compound, symmetry, case, theory, remark, result
Hf2ZrCN2, P-3m1, +1% [0001] uniaxial strain, PBEsol, -, "DOS near EF (about ±0.2 eV) 0.271 states/eV per atom; strain-induced change in total energy 1.423 meV/atom; σ (uniaxial, tension positive) 3.925 GPa"
PbGe9 (lead germanide), Imm2, "-4.5% [100] uniaxial strain, lateral dimensions fixed", PBE, -, "DOS near EF (about ±0.2 eV) 0.079 states/eV per atom; strain-induced change in total energy 17.96 meV/atom; σ (uniaxial, tension positive) -5.248 GPa"
Zr2CB, P4/mmm, -, r2SCAN, -, DOS near EF (about ±0.2 eV) 0.350 states/eV per atom; mean carrier speed at the Fermi energy 7.032 10⁵ m/s; arithmetic mean of the Voigt and Reuss shear moduli 124.2 GPa; Hill Young's modulus EH 306.8 GPa; elastic modulus C11 347.6 GPa; elastic modulus C12 139.8 GPa
ordered Hf0.5Ti0.5Se2, P-4m2, -, PBE, doubtful, DOS near EF (about ±0.2 eV) 0.113 states/eV per atom